First-principles data

Q: What does DFT (r2SCAN) give for an O atom (bonded to 1 In and 2 Ga; to 1 In, 2 Ga and 1 Zn without the defect; 2.74 Å from the defect) at interstitial H (charge -1; as H on metal; nearest metals Ga at 1.6 Å, Ga at 2.4 Å, Zn at 2.4 Å, Ga at 2.8 Å and Zn at 2.9 Å) in amorphous 1:3:2 indium-gallium-zinc oxide (remark: such values missed their lab check; a learned potential made the glass; usually not the lowest form at this charge; includes a lasting rearrangement of the glass)?
A: The quadrupole coupling C_Q of ¹⁷O is 4.38 MHz and the field-gradient asymmetry η is 0.50.

Q: What does r2SCAN on HSE06 geometries give for a substitutional rhenium impurity at the gallium site (Re_Ga) in GaInO4Zn (P2/m) (Ga and Zn ordered in rows, charge +3, spin 1/2, about Cs symmetry, nucleus: Zn with 4 O at 1.91 to 2.10 Å, 3.34 Å from the atom with the most spin, mean of 2 alike)?
A: The quadrupole coupling eQVzz/h of ⁶⁷Zn is 19.5 MHz and the net spin on the atom (in its Voronoi cell) is 0.001 electrons.

Q: What does r2SCAN on r2SCAN+rVV10 geometries give for substitutional N_O defect at the (010) 180° domain wall of Pca2_1 Hf0.5Zr0.5O2 (with the tetragonal pattern reversed and the polar layers in register, which is locally Pbca, cations ordered in planes that alternate along c, at +1% biaxial strain across the polar axis, charge -1, defect at (0.25, 0.25, 0.25) of the non-polar parent's cell, 4-fold O site, one defect per 53 Å² of wall, wall moving with oxygen crossing the cation plane) (remark: not checked against measurements)?
A: The barrier for the same area of wall without the defect is 0.820 eV.

Task: estimate the DD-r2SCAN result for a missing zirconium atom next to a substitutional tungsten impurity at the hafnium site (v_Zr–W_Hf) in ordered Hf0.5Zr0.5O2 (Pc) (atomically ordered alloy, global-minimum geometry for each charge state q) (remark: not checked against measurements).
Answer: lowest principal value of the elastic dipole (positive if it expands the crystal) (charge -2, Fermi level at the valence band top) 3.3 eV, middle principal value of the elastic dipole (positive if it expands the crystal) (charge -2, Fermi level at the valence band top) 8.0 eV and highest principal value of the elastic dipole (positive if it expands the crystal) (charge -2, Fermi level at the valence band top) 11.3 eV